Simulation summary

At the r²SCAN+U level, Co5Li2O8 (#12) shows a computed Eg of 2.63 eV.

According to DFT-r2SCAN, Al3La2Mg (#166) has a V/N of 23.5 Å^3/atom.